bare Co(0001), reaction [C2H5O]* + Hf(NMe2)4 → NMe2* + [C2H5O]Hf(NMe2)3 (Hf(NMe2)4 = tetrakis(dimethylamido)hafnium) at a full inhibitor layer of ethanol (bound by EtOH → C2H5O* + ½ H2; 5.4 per nm²), 1.47 nm² cell, gas at 10 Pa / transition-state theory on r2SCAN+rVV10 (remark: not checked against measurements; an unconfirmed saddle; the separated products may be too high; with estimated vibrations) / log10(net TOF / s⁻¹) at 150 °C, without competing reactions -22.6 / log10(net TOF / s⁻¹) at 250 °C, without competing reactions -19.3 / log10(net TOF / s⁻¹) at 350 °C, without competing reactions -17.0
clean Cu(111) surface, reaction HfCp(NMe2)3 → Hf(C5H5)(NMe2)2* + NMe2* (HfCp(NMe2)3 = (cyclopentadienyl)tris(dimethylamido)hafnium) at a full inhibitor layer of hexanethiol (bound by HexSH → C6H13S* + ½ H2; 6.1 per nm²), less one molecule per cell,, 1.48 nm² surface unit cell, gas-phase pressure of 10 Pa / transition-state theory on rev-vdW-DF2//r2SCAN+rVV10 (remark: not checked against measurements; a lower path may exist; a surface atom is drawn up, over an unknown barrier; from a constrained structure, not a true saddle; the final products' energy is unknown; the inhibitors move aside, over an unknown barrier; with estimated vibrations) / log10(net TOF / s⁻¹) at 150 °C, without competing reactions -93.9 / log10(net TOF / s⁻¹) at 250 °C, without competing reactions -77.0 / log10(net TOF / s⁻¹) at 350 °C, without competing reactions -65.5
clean W(110) surface, reaction Hf(NMe2)4 → C8H23HfN4* + H* (by C-H scission; Hf(NMe2)4 = tetrakis(dimethylamido)hafnium) at a full inhibitor layer of methoxytrimethylsilane (bound by SiMe3(OMe) → SiC4H11O* + ½ H2; 2.7 per nm²), 1.48 nm² surface unit cell, gas-phase pressure of 10 Pa / transition-state theory on optB88-vdW//r2SCAN+rVV10 (remark: not checked against measurements; an unconfirmed saddle; assumes that the H is carried off; with estimated vibrations) / log10(net TOF / s⁻¹) at 150 °C, without competing reactions -13.0 / log10(net TOF / s⁻¹) at 250 °C, without competing reactions -11.8 / log10(net TOF / s⁻¹) at 350 °C, without competing reactions -11.0
a-SiO2 with an OH site density of 4.1 sites/nm², reaction O-[C3H9Si]* + RuCp2 → O-Ru(C5H5)* + [C3H9Si]C5H5 (RuCp2 = bis(cyclopentadienyl)ruthenium) at a full inhibitor layer of (dimethylamino)trimethylsilane (bound by SiMe3(NMe2) + H* → SiC3H9* + C2H7N; 2.8 per nm²), 1.45 nm² surface unit cell, gas-phase pressure of 10 Pa / transition-state theory on HSE06-D3(BJ)//r2SCAN+rVV10 (remark: not checked against measurements; a higher saddle may lie on the way; one patch of a glass that a learned potential made; the slab has a lower form; with estimated vibrations) / log10(net TOF / s⁻¹) at 150 °C, without competing reactions -46.6 / log10(net TOF / s⁻¹) at 250 °C, without competing reactions -37.8 / log10(net TOF / s⁻¹) at 350 °C, without competing reactions -31.9